r²SCAN gives PtRh$_{2}$ (I4/mmm, #139) a phonon-induced electrical resistivity parallel to the basal plane at 300 K of 7.029 μΩ cm, a ρ$_{ph}$(300 K) along c of 7.939 μΩ cm, an electron-phonon coupling strength λ of 0.457 and a conduction-electron mean free path at 300 K of 5.627 nm.

r²SCAN predicts that Mo3W5 (I-4m2) (on the lattice of Nb3W5) has a phonon-induced electrical resistivity parallel to the basal plane at 300 K of 7.194 μΩ cm, a ρ$_{ph}$(300 K) along c of 7.029 μΩ cm, an electron-phonon coupling strength λ of 0.316 and a conduction-electron mean free path at 300 K of 13.81 nm.

r²SCAN predicts that LaNiSi$_{2}$ (R3m, #160) (fixed SrNiSi$_{2}$ cell) has a phonon-induced electrical resistivity parallel to the basal plane at 300 K of 32.42 μΩ cm, a ρ$_{ph}$(300 K) along c of 47.29 μΩ cm, an electron-phonon coupling strength λ of 0.413 and a conduction-electron mean free path at 300 K of 5.293 nm.

r²SCAN gives Y$_{2}$HfN$_{3}$ (I4/mmm, #139) a phonon-induced electrical resistivity parallel to the basal plane at 300 K of 18.44 μΩ cm, a ρ$_{ph}$(300 K) along c of 16.85 μΩ cm, an electron-phonon coupling strength λ of 0.439 and a conduction-electron mean free path at 300 K of 9.512 nm.

r²SCAN gives Ti2MoAl (P4/mmm) a phonon-induced electrical resistivity parallel to the basal plane at 300 K of 23.73 μΩ cm, a ρ$_{ph}$(300 K) along c of 39.98 μΩ cm, an electron-phonon coupling strength λ of 0.469 and a conduction-electron mean free path at 300 K of 5.271 nm.

r²SCAN predicts that ScHfSnN (P$\bar{3}$m1, #164) has a phonon-induced electrical resistivity parallel to the basal plane at 300 K of 15.39 μΩ cm, a ρ$_{ph}$(300 K) along c of 50.05 μΩ cm, an electron-phonon coupling strength λ of 0.333 and a conduction-electron mean free path at 300 K of 8.499 nm.

GGA-PBEsol predicts that Sc$_{2}$TiN$_{3}$ (P$\bar{3}$m1, #164) has a phonon-induced electrical resistivity parallel to the basal plane at 300 K of 16.80 μΩ cm, a ρ$_{ph}$(300 K) along c of 32.20 μΩ cm, an electron-phonon coupling strength λ of 0.356 and a conduction-electron mean free path at 300 K of 7.978 nm.

r²SCAN gives Y$_{2}$InO (R$\bar{3}$m, #166) a phonon-induced electrical resistivity parallel to the basal plane at 300 K of 28.10 μΩ cm, a ρ$_{ph}$(300 K) along c of 72.40 μΩ cm, an electron-phonon coupling strength λ of 0.468 and a conduction-electron mean free path at 300 K of 6.346 nm.

r²SCAN gives Co2TaSi2 (I4/mmm) a phonon-induced electrical resistivity parallel to the basal plane at 300 K of 19.16 μΩ cm, a ρ$_{ph}$(300 K) along c of 7.716 μΩ cm, an electron-phonon coupling strength λ of 0.228 and a conduction-electron mean free path at 300 K of 9.551 nm.

GGA-PBEsol predicts that Y3NiAl3Ge2 (P-62m) has a phonon-induced electrical resistivity parallel to the basal plane at 300 K of 36.82 μΩ cm, a ρ$_{ph}$(300 K) along c of 53.51 μΩ cm, an electron-phonon coupling strength λ of 0.335 and a conduction-electron mean free path at 300 K of 6.167 nm.

r²SCAN gives VWRuC (P$\bar{6}$m2, #187) a phonon-induced electrical resistivity parallel to the basal plane at 300 K of 33.72 μΩ cm, a ρ$_{ph}$(300 K) along c of 41.12 μΩ cm, an electron-phonon coupling strength λ of 0.646 and a conduction-electron mean free path at 300 K of 3.151 nm.

r²SCAN gives LaYInGa (P4mm, #99) a phonon-induced electrical resistivity parallel to the basal plane at 300 K of 46.24 μΩ cm, a ρ$_{ph}$(300 K) along c of 67.70 μΩ cm, an electron-phonon coupling strength λ of 0.472 and a conduction-electron mean free path at 300 K of 4.654 nm.

GGA-PBEsol gives Zr$_{2}$NbMoC$_{3}$ (R3m, #160) (fixed Ta$_{2}$NbMoC$_{3}$ cell) a phonon-induced electrical resistivity parallel to the basal plane at 300 K of 25.71 μΩ cm, a ρ$_{ph}$(300 K) along c of 121.1 μΩ cm, an electron-phonon coupling strength λ of 0.458 and a conduction-electron mean free path at 300 K of 4.857 nm.

r²SCAN gives Nb$_{2}$AlMo (P4/mmm, #123) a phonon-induced electrical resistivity parallel to the basal plane at 300 K of 31.42 μΩ cm, a ρ$_{ph}$(300 K) along c of 58.80 μΩ cm, an electron-phonon coupling strength λ of 0.550 and a conduction-electron mean free path at 300 K of 3.666 nm.

GGA-PBEsol gives Ti$_{4}$CN$_{3}$ (R$\bar{3}$m, #166) a phonon-induced electrical resistivity parallel to the basal plane at 300 K of 14.91 μΩ cm, a ρ$_{ph}$(300 K) along c of 17.47 μΩ cm, an electron-phonon coupling strength λ of 0.543 and a conduction-electron mean free path at 300 K of 5.532 nm.

GGA-PBEsol gives TaCuGe$_{2}$ (P4/nmm, #129) (remark: doubtful) a phonon-induced electrical resistivity parallel to the basal plane at 300 K of 50.41 μΩ cm, a ρ$_{ph}$(300 K) along c of 114.6 μΩ cm, an electron-phonon coupling strength λ of 0.242 and a conduction-electron mean free path at 300 K of 7.944 nm.